DFT results

We ran DFT (PBEsol) on CaPbZr₂O₆ (P4/mmm) and found that its ρ is 6.241 g/cm^3, its average distance from each atom to its closest neighbor is 2.220 Å, its lattice constant a is 4.119 Å, its lattice parameter c is 8.247 Å and its average nearest-neighbor distance at the 6-coordinate Zr site is 2.061 Å.
When LaPdAl₃ (I4mm) is calculated with rev-vdW-DF2, the E_form is -0.7 eV/atom.
When Ge₂InScTe₅ (P3̄m1) is calculated with DFT-LDA, the E_form is -0.4 eV/atom.
We ran SevenNet-0 (machine-learned potential) on LiBeAs (P4/nmm) ((110) in-plane biaxial strain of +0.75%) and found that its lowest optical-branch frequency at the BZ center (negative for an imaginary mode) is 72.62 1/cm.
Measurements on unstrained VO2 (rutile type, P42/mnm) find a = 4.551, c = 2.851 Å. Measurements on unstrained VO2 (tetragonal, P42/mnm) find a density of 4.65 g/cm³ (theoretical density). We ran DFT (PBE) on rutile VO2 (P42/mnm) (-1.2% biaxial strain in the (001) plane) and found that its lattice constant a is 4.531 Å, its lattice parameter c is 2.864 Å, its ρ is 4.686 g/cm^3, its average distance from each atom to its closest neighbor is 1.921 Å, its min. O–1NN distance is 1.921 Å and its distance from O to its farthest first-shell neighbor is 1.922 Å.
When GeSnSSe (R3m) (at 4 GPa) is calculated with DFT (PBEsol) (remark: doubtful: the gap is so narrow that the bands may be crossed or inverted), the calculated Eg^dir is 0.075 eV.
When AuGaSbCl (R3m) (pressure: 1.5 GPa) is calculated with DFT (PBE), the V/N is 25 Å^3/atom.
We ran DFT (PBE) on Fe7Co4Ni3 (P4/mmm) and found that its lattice constant a is 2.697 Å, its lattice parameter c is 22.16 Å, its ρ is 8.269 g/cm^3 and its average distance from each atom to its closest neighbor is 2.470 Å.